r²SCAN+U run on In2CeRbCl6 (R3) finished: spacing between the uppermost valence band and the next one of like spin = 0.67 eV, absolute energy difference between the majority- and minority-spin VBMs = 0.67 eV
r2SCAN meta-GGA run on δ′-Ti2N (I41/amd) finished: bulk elastic modulus = 193 GPa
r²SCAN+rVV10 run on BaCa2BiAs (P4mm) finished: average Ba Bader charge = 1.34 e, average Ca Bader charge = 1.38 e, average Bi Bader charge = -2.01 e, average As Bader charge = -2.08 e
r2SCAN meta-GGA run on TiNiAl (P-62m) finished: abs(CQ) for Al = 4.17 MHz, highest pure quadrupole resonance frequency of aluminum = 1.25 MHz